Simulation summary

LDA gives 1T-titanium ditelluride (space group P-3m1) a mean density of states in a window of roughly ±0.2 eV centred on EF of 0.513 states/eV per atom and a mean Fermi velocity ⟨vF⟩ of 3.942 10⁵ m/s.

PBEsol gives CaLaPd2As2 (space group P-3m1) (uniaxially strained by +3.6% along [11-20]) a mean density of states in a window of roughly ±0.2 eV centred on EF of 0.377 states/eV per atom and an axial stress under uniaxial loading (tensile positive) of 3.897 GPa.

LDA gives Sc2MoZn (space group P4/mmm) a mean density of states in a window of roughly ±0.2 eV centred on EF of 1.218 states/eV per atom and a mean Fermi velocity ⟨vF⟩ of 3.441 10⁵ m/s.

r2SCAN predicts that TaNb2Mn (space group Immm) (on the lattice of HfNb2Mn) has a mean density of states in a window of roughly ±0.2 eV centred on EF of 0.588 states/eV per atom and a mean Fermi velocity ⟨vF⟩ of 5.094 10⁵ m/s.

r2SCAN gives CuIr2 (space group P-3m1) a mean density of states in a window of roughly ±0.2 eV centred on EF of 0.698 states/eV per atom, a mean Fermi velocity ⟨vF⟩ of 5.846 10⁵ m/s, an intraband plasma frequency ωp (isotropic average) of 7.494 eV, an unscreened plasma energy in the basal plane of 7.652 eV, an ωp ∥ c of 7.168 eV and a product of resistivity and electron mean free path, averaged over directions of 6.057 10⁻¹⁶ Ω m².

HSE06 gives Al2PtPd (space group P4/mmm) (in the unit cell of Mg2PtPd) a mean density of states in a window of roughly ±0.2 eV centred on EF of 0.301 states/eV per atom and a mean Fermi velocity ⟨vF⟩ of 10.23 10⁵ m/s.

LDA predicts that NbSi2C3 (space group I-4m2) has a mean density of states in a window of roughly ±0.2 eV centred on EF of 0.446 states/eV per atom.

AM05 gives AgF2 (space group P21/c) (+1% biaxial strain in the (001) plane) a mean density of states in a window of roughly ±0.2 eV centred on EF of 0.445 states/eV per atom.

r2SCAN predicts that Mg3Pd2PtGa3 (space group P-62m) has a mean density of states in a window of roughly ±0.2 eV centred on EF of 0.381 states/eV per atom.

HSE06 predicts that Hf5ZrGa2N2 (space group Amm2) (on the lattice of ZrV5Ga2N2) has a mean density of states in a window of roughly ±0.2 eV centred on EF of 0.435 states/eV per atom.

r2SCAN gives Zr2NiAs4 (space group P-4m2) a mean density of states in a window of roughly ±0.2 eV centred on EF of 0.297 states/eV per atom.

HSE06 gives L12 Ni3Fe (space group Pm-3m) (+2.4% biaxial strain in the (001) plane, other dimensions held) a mean density of states in a window of roughly ±0.2 eV centred on EF of 0.146 states/eV per atom, an electron spin polarization in an energy window around EF of 52.77 %, a maximum local spin moment of 3.597 μ_B, a strain energy of 15.26 meV atom⁻¹ and a mean in-plane stress (negative in compression) of 8.562 GPa. In the lab, unstrained Ni3Fe (Cu3Au type, Pm-3m) shows an ordered moment of 2.97 μB (for Fe, ordered, neutron diffraction).